{"formula": "Sr₂AuCu", "sg": "P2₁/m, no. 11", "xc": "OFR2", "density of states within about 0.2 eV of the Fermi level [states/eV per atom]": 0.560}
{"formula": "RhNi3", "sg": "I4/mmm", "case": "(100) surface, 5.3 Å film", "xc": "DFT-r2SCAN", "density of states within about 0.2 eV of the Fermi level [states/eV per atom]": 1.321, "spin polarisation near the Fermi level [%]": -72.33, "largest spin moment on one atom [μB]": 1.072}
{"formula": "NiBi", "sg": "Cmcm, no. 63", "case": "(100)-oriented surface, thickness t = 9.2 Å", "xc": "DFT-HSE06", "remark": "doubtful", "density of states within about 0.2 eV of the Fermi level [states/eV per atom]": 0.380}
{"formula": "Rh4Ni", "sg": "R-3m", "case": "(10-11) surface, 9.2 Å film", "xc": "WC", "density of states within about 0.2 eV of the Fermi level [states/eV per atom]": 1.663, "spin polarisation near the Fermi level [%]": -10.03, "largest spin moment on one atom [μB]": 0.597}
{"formula": "CaScPt₂Ga₂", "sg": "P3̄m1, no. 164", "case": "(112̄0)-oriented surface, thickness t = 4.4 Å", "xc": "DFT-HSE06", "density of states within about 0.2 eV of the Fermi level [states/eV per atom]": 0.581}
{"formula": "BaPdIn", "sg": "C2/m, no. 12", "case": "(010)-oriented surface, thickness t = 4.7 Å", "xc": "DFT-r2SCAN", "density of states within about 0.2 eV of the Fermi level [states/eV per atom]": 0.548}
{"formula": "HfNiSi3", "sg": "Cmmm", "case": "(010) surface, 10.1 Å film", "xc": "DFT-HSE06", "density of states within about 0.2 eV of the Fermi level [states/eV per atom]": 0.359}
{"formula": "Sc₂ZnN", "sg": "Cmcm, no. 63", "case": "(001)-oriented surface, thickness t = 13.3 Å", "xc": "DFT-r2SCAN", "density of states within about 0.2 eV of the Fermi level [states/eV per atom]": 0.641}